{"compound": "amorphous SiO₂ surface bearing 4.1 OH groups per nm²", "system": "(2,4-dimethylpentadienyl)(ethylcyclopentadienyl)ruthenium adsorbed on a full inhibitor layer of butylphosphonic acid (bound by BuPO3H2 + OH* → PC4H10O3* + H2O; 3.4 per nm²), at a gas pressure of 10 Pa, in a 1.45 nm² simulation cell", "method": "transition-state theory on ωB97M-V//r2SCAN+rVV10", "remark": "not checked against measurements; one patch of a glass that a learned potential made; the slab has a lower form; with estimated vibrations", "log10 of the equilibrium fractional coverage by the intact molecule at 250 °C, ignoring reactions": -7.5}
{"compound": "gaseous ZrCl2I", "system": "name: dichloroiodozirconium", "method": "ωB97M-V//ωB97X-D3(BJ)", "remark": "not checked against measurements; spin-contaminated; probably a little low, as the bonds to iodine come out too short", "vertical electron affinity [eV]": 1.38}
{"compound": "gaseous GaMe(OiPr)⁺", "system": "singlet, cation of: isopropoxo(methyl)gallium", "method": "ωB97X-D3(BJ)", "Hirshfeld partial charge on gallium [e]": 0.85, "charge on the methyl ligand from Hirshfeld population analysis [e]": 0.11, "total Hirshfeld charge of the OCH(CH₃)₂ fragment [e]": 0.04}
{"compound": "amorphous oxide with a metal composition of In:Ga:Zn = 3:1:2", "system": "24 Zn atoms, melt-quench model no. 4, without defects", "method": "r2SCAN with semicore states", "remark": "such values missed their lab check; a learned potential made the glass", "site-averaged absolute value of C_Q for ⁶⁷Zn (all Zn sites) [MHz]": 21.3, "⁶⁷Zn QCC C_Q (mean magnitude over the 18 atoms with oxygen coordination number 4) [MHz]": 21.9, "⁶⁷Zn QCC C_Q (mean magnitude over the 6 atoms with oxygen coordination number 5) [MHz]": 19.6}
{"compound": "gas-phase dissociation CoMe(CO)4⁻ (rearranged) → CoMe(CO)3⁻ + CO", "method": "ωB97M-V//ωB97X-D3(BJ)", "remark": "not checked against measurements; the double hybrid and the other functionals disagree", "reaction energy for dissociation at 0 K [eV]": 0.56}
{"compound": "hydroxylated m-HfO₂(1̄11) with 2.3 terminal and 2.3 bridging OH groups per nm²", "system": "band of the rock of CH2 bonded to C and S (mixed with the rock of CH3 bonded to C; one mode per cell) at the reacting site after the step OH* + EtSH → SEt* + H2O, lateral cell size 1.3 nm²", "method": "PBEsol", "remark": "not checked against measurements; the product may have lower forms; rough, from few k-points", "IR band intensity per simulation cell (sum over both field directions parallel to the surface) [km/mol]": 6.7}
{"compound": "bare Cu(111) surface", "system": "C atom (in C6H6N; bonded to H and 2 C; one of 4 alike) of the adsorbed product of the step aniline → NHPh* + H* (aniline dissociates at a bond to H), at a coverage of 1.14/nm²", "method": "r2SCAN on r2SCAN+rVV10 geometries", "remark": "the product may have lower forms", "ground-state Bader charge of C [e]": -0.10, "Bader charge on C in the core-hole state, including the charge of the hole [e]": -1.28, "gain in QTAIM electron population of the adsorbate due to the core hole (exaggerates the charge transfer)": 0.62, "full span of initial-state C 1s XPS shifts within the set of like atoms (highest − lowest) [eV]": 0.30}
{"compound": "formation of NbCl₄ and HCl from NbCl₅ and a free H atom via gas-phase abstraction", "method": "ωB97M-V//ωB97X-D3(BJ)", "Eckart tunneling correction factor for the highest transition state at 100 °C": 1.9, "Eckart tunneling correction factor for the highest transition state at 200 °C": 1.5, "Eckart tunneling correction factor for the highest transition state at 300 °C": 1.3, "Eckart tunneling correction factor for the highest transition state at 400 °C": 1.2}
{"compound": "amorphous In-Ga mixed oxide with a molar In-to-Ga ratio of 1:1", "system": "In atom (neighbours O at 2.13, 2.13, 2.24, 2.30 and 2.37 Å; H at 1.88 Å; nearest metal In at 3.15 Å; 1.88 Å from the defect) at an O vacancy holding one H (charge +1; as H on metal; the missing O was bonded to 2 In and 1 Ga; nearest metals In at 1.8 Å, In at 2.0 Å, Ga at 2.8 Å, In at 3.6 Å and Ga at 3.7 Å)", "method": "LAK ΔSCF on r2SCAN geometries", "remark": "not checked against measurements; a learned potential made the glass; includes a lasting rearrangement of the glass; without the cell's charged background, about 0.2 eV higher per unit of positive charge", "indium 3d core-level binding energy minus its mean value in the film without defects [eV]": -0.15}
{"compound": "transition state in the aqueous cleavage of the Si-O bond of Si(CH3)3-OSiH3 (a cluster model of a low-k organosilicate) by water (helped by acetic acid)", "system": "3 further explicit waters, etchant at 1 mol/L, direct path with no adduct; at this point: Si-O forms, Si-O breaks and H transfer", "method": "ωB97M-V/SMD//B3LYP-D4", "bond order (Wiberg) of the Si–O linkage to the departing fragment": 0.30, "net atomic charge of the silicon centre from intrinsic atomic orbitals [e]": 1.50, "IAO charge on the leaving O [e]": -0.88, "WBI(Si–O, forming)": 0.38}
{"compound": "vapor-phase GeCl₃(OSiH₃) splitting into neutral GeCl₃ and SiH₃O fragments", "method": "B2GP-PLYP-D3(BJ)//ωB97X-D3(BJ)", "remark": "not checked against measurements", "energy required to break the bond at T = 0 K [eV]": 4.44}
{"compound": "elementary step MoF₄* + * → MoF₃* + F* on tetragonal MoSi₂(112) with Si termination", "method": "harmonic transition-state theory on r2SCAN+rVV10//rev-vdW-DF2", "remark": "the same calculation in rev-vdW-DF2 missed its lab check on barriers; the saddle is mainly another motion than the bond's breaking", "log10 of the forward rate constant in s⁻¹ at 200 °C": 9.9, "log10 of the forward rate constant in s⁻¹ at 300 °C": 10.3, "log10 of the forward rate constant in s⁻¹ at 400 °C": 10.6, "log10 of the backward rate constant in site⁻¹ s⁻¹ at 300 °C and unit coverages": 3.5}
{"compound": "cubic diamond (C)", "system": "O_{C}, q = +1, spin S = 1/2", "method": "PBEsol", "remark": "from a small supercell, whose images affect the defect strongly", "interatomic separation r(O-C) for the 3 C atoms closest to O [Å]": 1.55, "force constant k of the O–C stretch (3 nearest C atoms) [eV/Å²]": 0.6, "O–C distance (4th nearest C atom) [Å]": 2.05, "O–C stretching force constant for the 4th nearest C atom [eV/Å²]": 3.8}
{"compound": "water molecule taken up intact or as two OH groups by an amorphous oxide of indium, gallium and zinc in the atomic ratio 2:1:3", "method": "HISS", "remark": "a learned potential made the glass; not checked against measurements, and a related check on crystals missed", "standard deviation over sites beside voids of the energy as two hydroxyls less that as the whole molecule [eV]": 0.65}
{"compound": "amorphous oxide with a metal composition of In:Ga:Zn = 4:1:1", "system": "Ga atom (bonded to 4 O and 1 H; to 6 O without the defect; 1.74 Å from the defect) at an O vacancy holding one H (charge -1; as H on metal; the missing O was bonded to 2 In, 1 Ga and 1 Zn; nearest metals Zn at 1.8 Å, In at 1.8 Å, Zn at 2.5 Å, In at 2.7 Å and In at 3.5 Å)", "method": "LAK on r2SCAN geometries", "remark": "such values missed their lab check; a learned potential made the glass; it may ionize in a larger cell; metals trap two of the electrons, and in HSE06 such forms are almost never as stable as charge +1", "⁷¹Ga quadrupole coupling C_Q (eQV_zz/h) [MHz]": -18.2}
{"compound": "the aqueous equilibrium [La(H2O)9]³⁺ + NH2OH ⇌ [La(NH2OH)(H2O)7]³⁺ + 2 H2O", "system": "ligand, in any protonation state: hydroxylamine", "method": "ωB97M-V/C-PCM//B3LYP-D4 with no outer waters", "remark": "the same calculation in ωB97M-V/SMD missed its lab check", "binding constant expressed as log10 K at 25 °C": -3.6}
{"compound": "a free-standing (210) film of 3 cation layers cut from antipolar orthorhombic (Pbca) Hf0.5Zr0.5O2", "system": "indexed on a 10.0 × 5.2 × 5.1 Å cell, Hf and Zr in alternate planes, bare", "method": "r2SCAN+rVV10", "remark": "not checked against measurements; it may have no barrier to the lower form; only metastable", "average bond length of 2-fold coordinated surface O [Å]": 2.02, "average Bader charge of 2-fold coordinated surface O [e]": -1.26, "average bond length of 3-fold coordinated surface O [Å]": 2.14, "average Bader charge of 3-fold coordinated surface O [e]": -1.32}
{"compound": "elementary step CH₃OH* + * → CH₂OH* + H* on Pt(111)", "method": "RPBE//rev-vdW-DF2", "activation barrier relative to the adsorbed reactant [eV]": 0.71, "transition-state energy referenced to the vapor-phase reactant [eV]": 0.77}
{"compound": "H-terminated Si(001)-(2×1) except at the reaction site", "system": "reaction Cl* + H* → HCl(g) (recombinative desorption) with one atom from each of two neighbouring top atoms that aren't dimerised (SiH-Cl and GeH-H), 2.36 nm² slab cell", "method": "RPBE//r2SCAN+rVV10", "remark": "not checked against measurements", "ΔE to the non-interacting products (reaction energy) [eV]": 0.28, "surface reaction energy excluding product desorption [eV]": 0.34, "energy required to desorb the gaseous product [eV]": -0.07}
{"compound": "two-atom system of uncharged He and Pb in free space", "system": "lowest electronic state found, unrestricted calculation", "method": "scalar-relativistic r2SCAN", "expectation value of S² at a separation of 0.8 Å": 2.01, "expectation value of S² at a separation of 0.9 Å": 2.01, "expectation value of S² at a separation of 1 Å": 2.01, "expectation value of S² at a separation of 1.1 Å": 2.01, "expectation value of S² at a separation of 1.2 Å": 2.01, "expectation value of S² at a separation of 1.3 Å": 2.01}
{"compound": "atomic O adsorbed on Ru(10-15)", "method": "RPBE//rev-vdW-DF2", "remark": "the same calculation in rev-vdW-DF2 missed its lab check", "formation energy w.r.t. H₂O(g) + H₂(g) [eV]": -0.46}
{"compound": "wurtzite GaN alloyed with Zn and Si at 12.5% and 12.5% of the cation sites, respectively", "system": "cell and ions relaxed to zero stress, one Ga₃₆Zn₆Si₆N₄₈ SQS cell, single ferroelectric domain", "method": "LDA", "remark": "not checked against measurements", "elastic modulus C11 [GPa]": 359, "elastic modulus C12 [GPa]": 138, "elastic modulus C13 [GPa]": 103, "elastic modulus C33 [GPa]": 399, "elastic modulus C44 [GPa]": 93}
{"compound": "amorphous phosphosilicate with a 1:8 phosphorus-to-silicon atom ratio (represented by Si₃₂P₄O₇₄)", "system": "one Ar atom, transition state, bottleneck of one cell, ring atoms: 11 Si, 1 P and 12 O, center to nearest atom of unperturbed glass: 2.11 Å, shortest contact: 2.59 Å for Ar–O", "method": "r2SCAN+rVV10", "remark": "the glass is a bond-switching model", "Ar Bader charge [e]": 0.00, "maximum displacement d_max of any glass atom [Å]": 0.64, "distortion energy of the glass matrix [eV]": 0.55}
{"compound": "TiN", "space_group": "Fm-3m", "system": "Fe migration by the vacancy mechanism, on Ti's site, paired with a vacancy of Ti", "method": "optB86b-vdW on r2SCAN geometries", "magnetic moment of the iron atom in the minimum-energy configuration [Bohr magnetons]": 2.86}